Computed values

Within rev-vdW-DF2, nitrogen loss from adsorbed HfNBr3 (HfNBr3* → HfBr3* + N*) on the Hf/N-terminated HfN(100) slab (remark: this method missed its lab check; no saddle, and the path may rise further) is found to have an energy of the highest point on the proposed path relative to the adsorbed reactant of 2.92 eV. the reaction Ti(N(CH3)2)2Cl2* → Ti(N(CH3)2)2Cl* + Cl* on Si-terminated C49-TiSi2(021) (axes a < c < b) was studied in r2SCAN+rVV10//rev-vdW-DF2 (remark: the same calculation in rev-vdW-DF2 missed its lab check; no saddle, as the path falls straight to the products), where its energy of the highest point on the proposed path relative to the adsorbed reactant equals 0.03 eV and its E_max(proposed path) − E(gas-phase reactant) equals -1.86 eV. Within r2SCAN+rVV10//rev-vdW-DF2, the reaction AlH3(N(CH3)3)* → AlH3* + N(CH3)3* on Al/Co-terminated CoAl(110) precovered with 3.3 PF3 per nm² (0.91 nm² cell) (remark: the same calculation in rev-vdW-DF2 missed its lab check on clean surfaces' barriers; no saddle, and the path may rise further; the slab's lower magnetic state isn't used) is found to have an energy of the highest point on the proposed path relative to the adsorbed reactant of 1.20 eV and an E_max(proposed path) − E(gas-phase reactant) of -2.72 eV. Within RPBE//rev-vdW-DF2, the splitting of adsorbed SiBr2N(CH3)2 into adsorbed SiBrN(CH3)2 and one bromine adatom on the silicon-terminated (210) face of HfSi (axis lengths b < c < a) (remark: a bond is so stretched that an adsorbate may be little more than its pieces; no saddle was found on the path; the top lies below the separated reactants or products) is found to have an energy of the highest point on the proposed path relative to the adsorbed reactant of -0.01 eV. Within rev-vdW-DF2, the surface dissociation step SiHCl2* + * → SiHCl* + Cl* on Si/Ti-terminated Ti5Si3(0001) (remark: this method missed its lab check; the program warned about an electronic state; no saddle was found on the path) is found to have an energy of the highest point on the proposed path relative to the adsorbed reactant of 0.41 eV. the reaction Al(CH3CH(CH2)CH3)3* → Al(CH3CH(CH2)CH3)2* + CH3CH(CH2)CH3* on Al-terminated θ-CuAl2(001) precovered with 1.6 hfac per nm² (1.83 nm² cell, hfac: hexafluoroacetylacetonate) was studied in rev-vdW-DF2 (remark: this method missed its lab check on clean surfaces' barriers; the surface itself rearranges; it may split as it lands; the barrier may be far too high, as the top wasn't joined to the reactant; no saddle, as the path falls straight to the products), where its energy of the highest point on the proposed path relative to the adsorbed reactant equals 0.33 eV. Within optB88-vdW//rev-vdW-DF2, the elementary step O3* → O2* + O* on CH2CHCH2-covered Rh(211) with 2.8 preadsorbed CH2CHCH2 per nm² (1.07 nm² cell) (remark: the same calculation in rev-vdW-DF2 missed its lab check on clean surfaces' barriers; an adsorbed state may be short-lived; it may split as it lands; the layer rearranges into a higher form than its reference, and a lower one may exist; no saddle, as the path falls straight to the products; the top lies below the separated reactants or products) is found to have an energy of the highest point on the proposed path relative to the adsorbed reactant of -0.05 eV. Within optB88-vdW//rev-vdW-DF2, the reaction Ir(MeCp)(cod)* → Ir(cod)* + (MeCp)* on Ir(211) precovered with 7.7 CO per nm² (1.82 nm² cell, cod: 1,5-cyclooctadiene) (remark: the same calculation in rev-vdW-DF2 missed its lab check on clean surfaces' barriers; no saddle, and the path may rise further) is found to have an energy of the highest point on the proposed path relative to the adsorbed reactant of 1.16 eV and an E_max(proposed path) − E(gas-phase reactant) of -0.25 eV. the reaction SiBrI* → SiI* + Br* on Sc/Si-terminated ScSi(010) (axes c < a < b) was studied in RPBE//rev-vdW-DF2 (remark: no saddle was found on the path; further bonds break past the saddle), where its energy of the highest point on the proposed path relative to the adsorbed reactant equals 0.14 eV. Within r2SCAN+rVV10//rev-vdW-DF2, (CH3)2NNH2(a) → N(CH3)2(a) + NH2(a) on the platinum (111) surface (remark: the same calculation in rev-vdW-DF2 missed its lab check; no saddle was found on the path) is found to have an energy of the highest point on the proposed path relative to the adsorbed reactant of 0.58 eV and an E_max(proposed path) − E(gas-phase reactant) of -1.41 eV. surface decomposition of MoO2I* to MoO2* + I* on the Si termination of Mo5Si3(110) was studied in optB88-vdW//rev-vdW-DF2 (remark: the same calculation in rev-vdW-DF2 missed its lab check; an earlier saddle may be higher; no saddle, and the path may rise further), where its energy of the highest point on the proposed path relative to the adsorbed reactant equals 0.28 eV. dissociation of adsorbed Al(CH3CH(CH2)CH3)2(EtCp) into Al(CH3CH(CH2)CH3)(EtCp) and CH3CH(CH2)CH3, both adsorbed, on Al-terminated NiAl(100) was studied in r2SCAN+rVV10//rev-vdW-DF2 (remark: the same calculation in rev-vdW-DF2 missed its lab check; a bond is so stretched that an adsorbate may be little more than its pieces; an adsorbate's ring lies on the surface, and has nearly left its metal; no saddle was found on the path), where its energy of the highest point on the proposed path relative to the adsorbed reactant equals 0.06 eV. Within RPBE//rev-vdW-DF2, the reaction Sc(Me-amd)Cp2* → Sc(Me-amd)(Cp)* + (Cp)* on Al/Sc-terminated Al3Sc(111) precovered with 6.9 H per nm² (2.03 nm² cell, Me-amd: N,N'-dimethylacetamidinate) (remark: the search may have missed a lower arrangement of the layer; the barrier may be far too high, as the top wasn't joined to the reactant; no saddle, as the path falls straight to the products; the reactant is unbound in this method, so this means little) is found to have an energy of the highest point on the proposed path relative to the adsorbed reactant of 1.25 eV. Within RPBE//rev-vdW-DF2, Ta(CH3OH)(CH3O)4(NH)* → Ta(CH3O)4(NH)* + CH3OH* on the N-terminated ε-TaN(10-11) surface (remark: an earlier saddle may be higher; no saddle was found on the path) is found to have an energy of the highest point on the proposed path relative to the adsorbed reactant of 0.26 eV. Within r2SCAN+rVV10//rev-vdW-DF2, the reaction SiH3CH3* → SiH2CH3* + H* on Ni/Si-terminated NiSi(111) precovered with 1.9 (EtCp) per nm² (1.54 nm² cell) (remark: the same calculation in rev-vdW-DF2 missed its lab check on clean surfaces' barriers; no saddle was found on the path) is found to have an energy of the highest point on the proposed path relative to the adsorbed reactant of 0.01 eV and an E_max(proposed path) − E(separately adsorbed products) of 1.32 eV. the reaction SiH2I2* → SiH2I* + I* on Si-terminated CoSi2(111) precovered with 4.0 (Cp) per nm² (1.49 nm² cell) was studied in RPBE//rev-vdW-DF2 (remark: the layer has a lower arrangement that the search missed; a lower path may have been missed; no saddle, and the path may rise further; the reactant is unbound in this method, so this means little), where its energy of the highest point on the proposed path relative to the adsorbed reactant equals 2.06 eV. the reaction Ru(dmbd)(CO)3* → Ru(dmbd)(CO)2* + CO* on Ru(10-15) precovered with 5.9 NH per nm² (1.69 nm² cell, dmbd: 2,3-dimethylbutadiene) was studied in optB88-vdW//rev-vdW-DF2 (remark: the same calculation in rev-vdW-DF2 missed its lab check on clean surfaces' barriers; the layer rearranges into a higher form than its reference, and a lower one may exist; an adsorbed state may be short-lived; the barrier may be far too high, as the path may not begin at the reactant's lowest pose; the search may have missed a lower arrangement of the layer; the barrier may be far too high, as the top wasn't joined to the reactant; no saddle, as the path falls straight to the products), where its energy of the highest point on the proposed path relative to the adsorbed reactant equals 0.57 eV. Within rev-vdW-DF2, MoOF4(ads) → MoF4(ads) + O(ads) on Mo(110) at an Al precoverage of 14.3 nm⁻² (1.12 nm² cell) (remark: this method missed its lab check on clean surfaces' barriers; an adsorbed state may be short-lived; it may split as it lands; the barrier may be far too high, as the path may not begin at the reactant's lowest pose; the barrier may be far too high, as the top wasn't joined to the reactant; no saddle, as the path falls straight to the products) is found to have an energy of the highest point on the proposed path relative to the adsorbed reactant of 0.38 eV. Within rev-vdW-DF2, the dissociation of Mo(C6H6)2(NH3)* into Mo(C6H6)2* and NH3* on Mo/N-terminated β-Mo2N(001) (remark: this method missed its lab check; an adsorbate's ring lies on the surface, and has nearly left its metal; no saddle, as the path falls straight to the products; the top lies below the separated reactants or products) is found to have an energy of the highest point on the proposed path relative to the adsorbed reactant of 0.76 eV. Within optB88-vdW//rev-vdW-DF2, the elementary step MoO2Br2* → MoO2Br* + Br* on the Si termination of Mo3Si(110) at 7.4 nm⁻² Cl precoverage (1.35 nm² cell) (remark: the same calculation in rev-vdW-DF2 missed its lab check on clean surfaces' barriers; the layer rearranges into a higher form than its reference, and a lower one may exist; the barrier may be far too high, as the top wasn't joined to the reactant; no saddle, as the path falls straight to the products) is found to have an energy of the highest point on the proposed path relative to the adsorbed reactant of 0.91 eV and an E_max(proposed path) − E(gas-phase reactant) of -0.55 eV. Mo(PF3)3* → Mo(PF3)2* + PF3* on the Mo/Si-terminated tetragonal MoSi2(110) surface was studied in r2SCAN+rVV10//rev-vdW-DF2 (remark: the same calculation in rev-vdW-DF2 missed its lab check; a ligand is bound by another atom than usual; no saddle, and the path may rise further; the top lies below the separated reactants or products), where its energy of the highest point on the proposed path relative to the adsorbed reactant equals 0.14 eV. the surface reaction AlBrI3* → AlBrI2* + I* on aluminum-terminated D023-ZrAl3(110) was studied in optB88-vdW//rev-vdW-DF2 (remark: the same calculation in rev-vdW-DF2 missed its lab check; no saddle, as the path falls straight to the products), where its energy of the highest point on the proposed path relative to the adsorbed reactant equals 0.13 eV. Within rev-vdW-DF2, the reaction RuF5* → RuF4* + F* on Ru/Si-terminated CsCl-type RuSi(110) precovered with 14.4 Si per nm² (0.97 nm² cell) (remark: this method missed its lab check on clean surfaces' barriers; an adsorbed state may be short-lived; it may split as it lands; no saddle was found on the path; further bonds break past the saddle) is found to have an energy of the highest point on the proposed path relative to the adsorbed reactant of 0.00 eV. Ti(NH2)(HI)I2* dissociation into Ti(NH2)I2* and HI* on the N/Ti-terminated TiN(100) surface was studied in optB88-vdW//rev-vdW-DF2 (remark: the same calculation in rev-vdW-DF2 missed its lab check; a bond is so stretched that an adsorbate may be little more than its pieces; no saddle was found on the path; the top lies below the separated reactants or products), where its energy of the highest point on the proposed path relative to the adsorbed reactant equals 0.03 eV.